Computed values

C4H18Cl6Hg3N2O2S2 in P-1
functional: r2SCAN+rVV10 shifted to the HSE06 gap
direct absorption onset at α = 1 μm⁻¹: 4.33 eV
calculated optical absorption onset relative to E_g: 0.27 eV
direct absorption onset at α = 10 μm⁻¹: 4.86 eV
direct absorption coefficient at 589 nm: 0.00 per μm
ideal solar cell efficiency for a 0.5 μm thick absorber with direct absorption only: 0.0 %